Computed values

Nb2Rh9Pd (P4/mmm, No. 123); DFT (r2SCAN); width of the hyperbolic frequency range 0.00 eV; average imaginary part of the interband relative permittivity (800–2500 nm) 75
TaNb4V (P4/mmm, No. 123); DFT (r2SCAN); product of resistivity and electron mean free path along the least favourable axis 12.6 ×10⁻¹⁶ Ω m²
Pd2Pt6Cu (P-6m2, No. 187); DFT (r2SCAN); imaginary dielectric function ε2 (interband only) at 0.5 eV 142; imaginary dielectric function ε2 (interband only) at 0.75 eV 78; imaginary dielectric function ε2 (interband only) at 1 eV 45; imaginary dielectric function ε2 (interband only) at 1.25 eV 31; imaginary dielectric function ε2 (interband only) at 1.5 eV 24; imaginary dielectric function ε2 (interband only) at 2 eV 17
Ce2SbS5Br (P21/c, No. 14); DFT (r2SCAN); average volume per atom 24.4 Å³/atom
AgPaV2O8 (P-3m1, No. 164); DFT (r2SCAN); me* (DOS) 5.3 m_e; 300 K effective density of conduction-band states NC 3.1e+20 per cm³; energy offset of the second conduction band from the first 0.00 eV; mh* 9.5 m_e; density of states effective mass of holes 19 m_e; effective valence band density of states (300 K) 2e+21 per cm³
Pd8Bi2Se (C2/m, No. 12); DFT (r2SCAN); volume-normalised absorption cross-section of a small spherical particle in water over 400–700 nm 16 μm²/μm³; volume-normalised absorption cross-section of a small spherical particle in water over 700–1350 nm 5.0 μm²/μm³
SrAg2S2 (I41/amd, No. 141); DFT (r2SCAN); electron eff. mass (ab plane) 0.44 m_e; electron effective mass along the c axis 0.30 m_e
Na4Ag (I41/a, No. 88); DFT (r2SCAN); Na–Ag nearest-neighbor distance 3.04 Å
Y2PtAgGa4 (Amm2, No. 38); DFT (r2SCAN); R(450 nm) 50 %; R(550 nm) 53 %; R(633 nm) 54 %; R(650 nm) 55 %
Tl2ZnSnBr6 (R-3, No. 148); r2SCAN+rVV10; splitting of the top two valence bands 0.98 eV
VPdPtAu (P4mm, No. 99); DFT (r2SCAN); absolute value of the spin moment μS at the V site (SOC included) 1.43 μ_B
Cs2GeS3 (C2/m, No. 12); hybrid DFT (HSE06); computed E_gap 3.55 eV
Ni5CuIn2 (Pbam, No. 55); DFT (r2SCAN); average volume per atom 12.8 Å³/atom
Ca2Au8Zn3Ga (C222); DFT (r2SCAN); Zn–Ga nearest-neighbor distance 2.66 Å; Zn–Zn nearest-neighbor distance 2.66 Å; Au–Au nearest-neighbor distance 2.77 Å; Ca–Au nearest-neighbor distance 2.94 Å
Pd5Cu4Au (P4/mmm); DFT (r2SCAN); palladium 4d occupation number per atom 9.5; Pd 4d-band center vs. EF (occupied states) -2.29 eV; copper 3d occupation number per atom 9.8; Cu 3d-band center vs. EF (occupied states) -1.96 eV; gold 5d occupation number per atom 9.7; Au 5d-band center vs. EF (occupied states) -3.78 eV
TiWB (Cmcm, No. 63); DFT (r2SCAN); titanium 3d occupation number per atom 2.8; Ti 3d-band center vs. EF (occupied states) -2.02 eV; tungsten 5d occupation number per atom 4.9; W 5d-band center vs. EF (occupied states) -2.29 eV; boron 2p occupation number per atom 2.7; B 2p-band center vs. EF (occupied states) -3.61 eV
CdScO(AsO4) (C2/c); DFT (r2SCAN); electron effective mass along the b axis 0.36 m_e; electron mass in a direction 9° away from the perpendicular to the b–c plane 0.45 m_e; electron effective mass along a direction 9° from [001] 0.51 m_e
MnSbS2 (R-3m, No. 166); DFT (r2SCAN); volume-normalised absorption cross-section of a small spherical particle in water over 400–700 nm 24 μm²/μm³; volume-normalised absorption cross-section of a small spherical particle in water over 700–1350 nm 7.9 μm²/μm³
V3Mo4 (R-3); DFT (r2SCAN); Re εr at 633 nm wavelength -1.3; ε2 at 633 nm 28
C20H34N6NiO4 (P-1); r2SCAN+rVV10; nitrogen 2p occupation number per atom 3.5; occupied N 2p band center relative to the valence band maximum -5.72 eV; hydrogen 1s occupation number per atom 0.6; occupied H 1s band center relative to the valence band maximum -6.52 eV; nickel 3d occupation number per atom 8.3; occupied Ni 3d band center relative to the valence band maximum -2.01 eV
TlYCl6 (R-3, No. 148); r2SCAN+rVV10; me* (DOS) 3.4 m_e; 300 K effective density of conduction-band states NC 1.6e+20 per cm³; energy offset of the second conduction band from the first 2.91 eV; mh* 4.1 m_e; density of states effective mass of holes 12 m_e; effective valence band density of states (300 K) 1e+21 per cm³
Ag(BF4)2 (C2/m, No. 12); r2SCAN+rVV10; effective mass of holes in the b direction 42 m_e
SrNi2F8 (C2); r2SCAN+U; hole effective mass at 3° from the c axis 2.2 m_e; effective mass of holes in the b direction 3.3 m_e; hole mass 3° off the bc-plane normal 8.2 m_e
C4H12Cl3N4O2Rh (P-1, No. 2); r2SCAN+rVV10; electron effective mass 11.00 m_e